[TM] rocksaline MgMoN2, +2% strain along [0001], no Poisson relaxation: ΔE vs. the undeformed cell = 5.990 meV/atom, stress along the uniaxial loading direction (positive for tension) = 10.19 GPa
[TASK] Pb2SnZnSe4 (Pm): calculated direct band gap = 2.487 eV
[PET-MAD-S 1.6 (machine-learned potential)] K2CaH3F (Immm), +1% (001) biaxial strain: ΔE vs. the undeformed cell = 0.812 meV/atom, average in-plane stress (tensile positive) = 0.661 GPa
[hybrid DFT (HSE06)] HfZrAl4 (F-43m): calculated band gap = 0.00 eV
[SevenNet-0 (machine-learned potential)] BeAgAuGeO4 (I-4): highest zone-center phonon frequency of the computed cell = 764.1 cm-1
[DFT (r2SCAN)] Ba5Te3SSe (Cm), sheared by +1.8% between the [001] and [010] axes: ΔE vs. the undeformed cell = 1.089 meV/atom, shear stress τ = 0.482 GPa
[HSE06+D3] arsenic oxychloride (AsOCl) (P4/nmm), constrained to the SbOCl lattice: mean nearest-neighbour distance = 2.410 Å, ⟨dNN⟩ (As site, 4-fold coordination) = 2.134 Å
[hybrid DFT (HSE06)] CaYCo2Ge2 (C2/m): V/N = 18.6 A^3/atom